Calculated properties

Compound & Case & Method & Remark & Reacting Mo-O distance at the transition state [Å] & Reacting Cl-Hf distance at the transition state [Å] & Reacting Mo-Cl distance at the transition state [Å] & Reacting O-Hf distance at the transition state [Å] \\
\hline
amorphous HfO2 with 6.7 F per nm² & reaction MoCl5 → MoCl4* + Cl* at a full inhibitor layer of (dimethylamino)trimethylsilane (bound by SiMe3(NMe2) + F* → C2H6N* + SiC3H9F; 2.5 per nm²), 1.19 nm² cell & r2SCAN+rVV10 & one patch of a glass that a learned potential made; the slab has a lower form & 2.94 & 3.94 & 2.34 & 2.16 \\